Compound; Case; Theory; Remark; Result
bare Ru(0001) slab; "reaction [C3H8N]* + Hf(NMe2)4 → NMe2* + [C3H8N]Hf(NMe2)3* (Hf(NMe2)4 = tetrakis(dimethylamido)hafnium) at a full inhibitor layer of trimethylamine (bound by NMe3 → C3H8N* + ½ H2; 3.2 per nm²), less one molecule per cell,, cell footprint 1.57 nm², gas pressure set to 10 Pa"; transition-state theory on optB88-vdW//r2SCAN+rVV10; "not checked against measurements; from a constrained structure, not a true saddle; the product can fall back, so it assumes a further step that takes 1 s; with estimated vibrations"; "log10 of the net rate per site in s⁻¹, ignoring competing reactions (150 °C) -13.4; log10 of the net rate per site in s⁻¹, ignoring competing reactions (250 °C) -14.7; log10 of the net rate per site in s⁻¹, ignoring competing reactions (350 °C) -15.5"
methylated amorphous SiO2 (a model of SiOCH), with 2.8 Si-CH3 and 1.4 OH per nm²; "reaction O-H* + TiBr4 → O-TiBr3* + HBr at a full inhibitor layer of (dimethylamino)trimethylsilane (bound by SiMe3(NMe2) + H* → SiC3H9* + C2H7N; 0.7 per nm²), 1.45 nm² cell, gas at 10 Pa"; transition-state theory on rev-vdW-DF2//r2SCAN+rVV10; "not checked against measurements; one patch of a glass that a learned potential made; the slab may have a lower form; with estimated vibrations"; "log10 of the net rate per site in s⁻¹, ignoring competing reactions (250 °C) -5.3; log10 of the net rate per site in s⁻¹, ignoring competing reactions (400 °C) -4.1; log10 of the net rate per site in s⁻¹, ignoring competing reactions (550 °C) -3.3"
β-Si₃N₄(0001) surface with OH and NH densities of 6.0 and 6.0 nm⁻², respectively; "reaction O-[C3H9Si]* + MoO2Cl2 → O-MoOCl2(O[C3H9Si])* at a full inhibitor layer of (dimethylamino)trimethylsilane (bound by SiMe3(NMe2) + H* → SiC3H9* + C2H7N; 2.0 per nm²), cell footprint 1.50 nm², gas pressure set to 10 Pa"; transition-state theory on rev-vdW-DF2//r2SCAN+rVV10; "not checked against measurements; the slab has a lower form; with estimated vibrations"; "log10 of the net rate per site in s⁻¹, ignoring competing reactions (250 °C) -20.4; log10 of the net rate per site in s⁻¹, ignoring competing reactions (400 °C) -15.9; log10 of the net rate per site in s⁻¹, ignoring competing reactions (550 °C) -13.4"
bare W(110) slab; "reaction [C5H14NSi]* + HfCp2Me2 → Me* + [C5H14NSi]Hf(C5H5)2Me* (HfCp2Me2 = bis(cyclopentadienyl)dimethylhafnium) at a full inhibitor layer of (dimethylamino)trimethylsilane (bound by SiMe3(NMe2) → SiC5H14N* + ½ H2; 2.0 per nm²), cell footprint 1.48 nm², gas pressure set to 10 Pa"; transition-state theory on rev-vdW-DF2//r2SCAN+rVV10; "not checked against measurements; from a constrained structure, not a true saddle; other bonds change too; the product can fall back, so it assumes a further step that takes 1 s; with estimated vibrations"; "log10 of the net rate per site in s⁻¹, ignoring competing reactions (150 °C) -19.4; log10 of the net rate per site in s⁻¹, ignoring competing reactions (250 °C) -16.5; log10 of the net rate per site in s⁻¹, ignoring competing reactions (350 °C) -15.9"